r2SCAN run on BaAuAlSn₂ (space group No. 107) finished: mean Bader basin volume (Ba) = 27.1 Å³, mean Bader basin volume (Au) = 31.1 Å³, mean Bader basin volume (Al) = 14.9 Å³, mean Bader basin volume (Sn) = 29.2 Å³
r2SCAN run on Mn₃Rh₄Sb (space group No. 139) finished: shear modulus = 90.4 GPa, Young's modulus = 233 GPa, Poisson ratio = 0.29, density = 9.87 g/cm³, hydrostatic bulk modulus = 185 GPa, universal anisotropy index = 0.38
r2SCAN+U+rVV10 run on K3Na3VCl8 (space group R-3m) finished: electron effective mass = 1.80 electron masses
r2SCAN run on Mg₄PtCu₂ (space group No. 166) finished: reflectance (450 nm) = 68 %, reflectance (550 nm) = 72 %, reflectance (633 nm) = 72 %, reflectance (650 nm) = 71 %
r2SCAN run on LiGa(CO₃)₂ (space group No. 148) finished: energy above hull = 0.0 meV/atom, cohesive energy = 5.45 eV/atom, density = 3.64 g/cm³
r2SCAN run on SrZn₃In₉ (space group No. 12) finished: interband ε2 (3 eV) = 7.1, interband ε2 (5 eV) = 1.5
r2SCAN run on Hf₆Ni₂N (space group No. 12) finished: states at Fermi level with spin-orbit coupling = 0.69 per eV per atom, cohesive energy with spin-orbit coupling = 6.26 eV/atom
r2SCAN run on epsilon1-copper germanide finished: mean Bader basin volume (Cu) = 11.5 Å³, mean Bader basin volume (Ge) = 14.9 Å³
r2SCAN+rVV10 run on Rb2TiI6 (space group Fm-3m) finished: theoretical band gap = 0.9 eV
r2SCAN+rVV10 run on Tl3Sb2AsTe6 (space group C2/m) finished: hole mass (at 2° from the normal to the ab plane) = 0.19 m_e, hole mass (across that direction) = 0.16 m_e
r2SCAN+rVV10 run on AuSb (space group No. 63), 121Sb Mössbauer resonance finished: isomer shift against InSb (Sb) = -2.42 mm/s, quadrupole coupling (Sb) = 3.86 mm/s, field gradient Vzz (Sb) = -8.80 ×10²¹ V/m², field gradient's asymmetry (Sb) = 0.64
r2SCAN run on Ca₈Pd₂Al (space group No. 12) finished: interband ε2 (0.5 eV) = 64, interband ε2 (0.75 eV) = 45, interband ε2 (1 eV) = 37, interband ε2 (1.25 eV) = 24, interband ε2 (1.5 eV) = 18, interband ε2 (2 eV) = 8.4
r2SCAN run on PdCu₂Zn (space group No. 123) finished: absorption of a small sphere in water (400 to 700 nm) = 20 μm²/μm³, absorption of a small sphere in water (700 to 1350 nm) = 4.0 μm²/μm³
r2SCAN run on Ba₄SrAu₄ (space group No. 12) finished: mean Bader charge (Ba) = 1.08 e, mean Bader charge (Sr) = 1.39 e, mean Bader charge (Au) = -1.43 e
r2SCAN run on Sr₂Ca₂Ni₃C₅ (space group No. 12) finished: mean Bader basin volume (Sr) = 18.9 Å³, mean Bader basin volume (Ca) = 14.1 Å³, mean Bader basin volume (Ni) = 19.1 Å³, mean Bader basin volume (C) = 15.3 Å³
r2SCAN run on Y₂Ir₅P₂ (space group No. 123) finished: formation energy = -1.0 eV per atom
r2SCAN run on CrB-type tantalum monoboride finished: reflectance (450 nm) = 45 %, reflectance (550 nm) = 54 %, reflectance (633 nm) = 56 %, reflectance (650 nm) = 56 %
r2SCAN run on Ti₅Ga (space group No. 189) finished: states at the Fermi level = 0.81 per eV per atom
r2SCAN+rVV10 run on Ni5SnSe2 (space group I4/mmm) finished: states at Fermi level with spin-orbit coupling = 0.42 per eV per atom
r2SCAN run on Sc₄Ni₃Si (space group No. 25) finished: mean Bader basin volume (Sc) = 11.6 Å³, mean Bader basin volume (Ni) = 21.6 Å³, mean Bader basin volume (Si) = 23.8 Å³
r2SCAN run on InZrSeS (space group No. 160) finished: reflectance (450 nm) = 38 %, reflectance (550 nm) = 39 %, reflectance (633 nm) = 29 %, reflectance (650 nm) = 26 %
r2SCAN run on BaMgGa₂Al₂ (space group No. 164) finished: field gradient Vzz (Al) = 1.29 ×10²¹ V/m², field gradient's asymmetry (Al) = 0.00, quadrupole coupling size (Al) = 4.56 MHz, highest NQR line (Al) = 1.37 MHz
HSE06 run on KV₄O₁₀ (space group No. 63) finished: theoretical band gap = 0.0 eV
r2SCAN run on Ag₅SeF₂ (space group No. 8) finished: field gradient Vzz (Se) = 11.2 ×10²¹ V/m², field gradient's asymmetry (Se) = 0.21, field gradient Vzz (F) = 3.65 ×10²¹ V/m², field gradient's asymmetry (F) = 0.65
r2SCAN run on Ba₆Pt₂S (space group No. 148) finished: resistivity times mean free path along worst axis = 42.0 ×10⁻¹⁶ Ω m²
r2SCAN+SOC run on Na₂LiVO₄ (space group No. 31) finished: r2SCAN gap with the coupling = 4.39 eV
r2SCAN run on Ba10SrCa6 (space group C2/m) finished: volume = 58 Å³ per atom
r2SCAN run on LaZr₉O₂₀ (space group No. 1) finished: shear modulus = 73.5 GPa, Young's modulus = 197 GPa, Poisson ratio = 0.34, density = 5.97 g/cm³, hydrostatic bulk modulus = 198 GPa, universal anisotropy index = 1.5
r2SCAN run on BaCa2RuO5 (space group Immm) finished: elastic constant (C11) = 307 GPa, elastic constant (C12) = 47.4 GPa, elastic constant (C13) = 78.5 GPa, elastic constant (C22) = 242 GPa, elastic constant (C23) = 71.3 GPa, elastic constant (C33) = 250 GPa
r2SCAN+U run on MgTi₈O₁₆ (space group No. 1) finished: electron mass (at 20° from a) = 4.3 m_e, electron mass (at 14° from [1−1−1]) = 7.3 m_e, electron mass (at 24° from the normal to the ac plane) = 9.0 m_e
r2SCAN+rVV10 run on Na₂CaNpCl₈ (space group No. 10) finished: nearest neighbours (Np–Cl) = 2.59 Å, nearest neighbours (Ca–Cl) = 2.61 Å, nearest neighbours (Na–Cl) = 2.66 Å
r2SCAN run on SmCd₂ (space group No. 191) finished: absorption of a small sphere in water (400 to 700 nm) = 20 μm²/μm³, absorption of a small sphere in water (700 to 1350 nm) = 6.4 μm²/μm³